PBEsol ΔSCF on r2SCAN+rVV10 geometries gives an N atom (in C6H18HfN3; bonded to 2 C and Hf; one of 3 alike) of the adsorbed product of the step Hf(NMe2)4 → Hf(NMe2)3* + NMe2* on pristine InAs(110) (θ = 0.64 nm⁻²) (remark: not checked against measurements; the product may have lower forms) a N 1s binding energy shift relative to N bonded to 2 C and one Hf in gas-phase TDMAH of -0.16 eV.
r2SCAN meta-GGA predicts that InSb (F-43m) with Zn on 6.25% of the In sites (9.0×10²⁰ cm⁻³) (periodic array of neutral dopants, at the undoped r2SCAN+rVV10 lattice, no spin-orbit coupling) (remark: not checked against measurements) has a folding-corrected band slope dE/dk at the Fermi surface relative to the undoped band's of 0.99, an unfolded spectral weight at the Fermi wave vector k_F of 97 %, a Zn-derived fraction of the band at the Fermi level E_F of 2.0 % and a contribution of the replaced host atom to the band at the Fermi surface before doping of 1.4 %.